Calculations on Br trapped at a vacancy in Rh (Fm-3m) (vacancies in equilibrium, under 1 bar each of HBr and H2, if no compound forms) with r²SCAN+rVV10 on rescaled r²SCAN geometries (remark: not checked against measurements) yield a log10 of the solubility in Br atoms per host atom (100 °C) of -48.9, a log10 of the solubility in Br atoms per host atom (400 °C) of -28.9 and a log10 of the solubility in Br atoms per host atom (800 °C) of -19.5.
With r²SCAN+rVV10 on rescaled r²SCAN geometries, we obtain for interstitial Br in Ir (Fm-3m) (under 1 bar of Br2, if no compound forms) (remark: not checked against measurements; the small cell strains the interstitial, raising its energy) a log10 of the solubility in Br atoms per host atom (100 °C) of -154.7, a log10 of the solubility in Br atoms per host atom (400 °C) of -88.1 and a log10 of the solubility in Br atoms per host atom (800 °C) of -57.2.
Calculations on the point defect Br<sub>i</sub> in tungsten (Im-3m, No. 229) (in 1 bar HBr + 1 bar H<sub>2</sub>, provided no compound precipitates) with RPBE on rescaled r²SCAN geometries (remark: not checked against measurements; the small cell strains the interstitial, raising its energy) yield a log10 of the solubility in Br atoms per host atom (100 °C) of -162.0, a log10 of the solubility in Br atoms per host atom (400 °C) of -91.9 and a log10 of the solubility in Br atoms per host atom (800 °C) of -59.3.
Calculations on interstitial Br in Ru (P63/mmc) (under 1 bar each of HBr and H2, if no compound forms) with r²SCAN+rVV10 on rescaled r²SCAN geometries (remark: not checked against measurements; the small cell strains the interstitial, raising its energy) yield a log10 of the solubility in Br atoms per host atom (100 °C) of -141.4, a log10 of the solubility in Br atoms per host atom (400 °C) of -80.9 and a log10 of the solubility in Br atoms per host atom (800 °C) of -52.8.